Calculated properties

Calculations on Mg3La2Pd2 in C2/m with GGA-PBEsol (remark: without LO-TO splitting) yield a highest Γ-point phonon frequency of 260 1/cm.
Calculations on rhombohedral RaSnF6 in #148 with GGA-PBEsol (remark: without LO-TO splitting) yield a highest Γ-point phonon frequency of 553 1/cm.
Calculations on SrMg$_{2}$Au$_{4}$Al in R-3m with GGA-PBEsol (remark: without LO-TO splitting) yield a highest Γ-point phonon frequency of 265 1/cm.
Calculations on Li$_{2}$TlCl$_{3}$ in Immm with PET-OMat-S (machine-learned potential) (remark: without LO-TO splitting) yield a highest Γ-point phonon frequency of 329 1/cm.